{"compound": "HgGaSbTe", "space_group": "R3m", "method": "HSEsol", "theoretical min. direct gap [eV]": 0.26, "theoretical band gap including spin-orbit coupling [eV]": 0.00, "volumetric mass density [g/cm³]": 7.01, "decomposition energy (negative if stable) [meV atom⁻¹]": 8}
{"compound": "Ga2Si2O7", "space_group": "P21/c", "method": "r2SCAN+rVV10", "volumetric mass density [g/cm³]": 4.29, "decomposition energy (negative if stable) [meV atom⁻¹]": 28, "cohesive energy per atom [eV atom⁻¹]": 5.85}
{"compound": "olivine Lu2ZnS4", "method": "r²SCAN", "aa component of the lattice thermal conductivity tensor at 300 K (BTE with r2SCAN force constants) [W/m·K]": 3.82, "b-axis lattice thermal conductivity at 300 K from the Boltzmann transport equation with r2SCAN [W/m·K]": 5.22, "lattice thermal conductivity κ_L in the c direction at 300 K from the phonon BTE with the r2SCAN functional [W/m·K]": 5.10, "phonon MFP at 50% of cumulative κ_L at 300 K from the Boltzmann transport equation with r2SCAN [nm]": 134.7, "average lattice thermal conductivity κ_L at 300 K without isotope scattering (Boltzmann transport equation, r2SCAN) [W/m·K]": 4.74, "proportion of heat-carrying phonon scattering due to four-phonon interactions in an r2SCAN BTE calculation at 300 K [%]": 7.3}
{"compound": "Ho3As2S", "space_group": "Immm", "method": "r2SCAN+rVV10, with independent particles", "imaginary part of the film's refractive index at 365 nm": 1.42, "365 nm refractive index (RI) of the film": 2.91}